Simulation summary

ZnAgMg (I4mm), on the lattice of MgRhZn by SCAN+rVV10 => density of states within about 0.2 eV of the Fermi level 0.217 states/eV per atom, mean Fermi velocity 11.62 10⁵ m/s
YC (Cmcm) by DFT-LDA => volume 15.2 Å³ per atom
SnTiTe (P4/nmm) by PBEsol+DMFT => largest lasting moment of a d shell in the paramagnet 0.169 μB, largest instantaneous moment of a d shell 1.656 μB, mass enhancement of the quasiparticles 1.225
Sr₂KO₆I (R-3), -0.75% biaxial strain in the (11-20) plane by GGA-PBEsol => volume 15.2 Å³ per atom
RuTi₅ (Cmmm) by HISS => density of states within about 0.2 eV of the Fermi level 0.656 states/eV per atom
InAlO3 (R3m), -3.6% biaxial strain in the (11-20) plane by PBEsol on HSE06 bands + spin-orbit coupling => electron mobility at 300 K (mean over directions) 299.2 cm²/(V s), electron mobility at 300 K (in the strained plane, on average) 284.2 cm²/(V s), electron mobility at 300 K (normal to the strained plane) 329.3 cm²/(V s)
BaCaSe2 (P63/mmc) by N12 => volume 30.0 Å³ per atom
BiIr₂Hf₂Sb (P-4m2) by r²SCAN => volume 21.4 Å³ per atom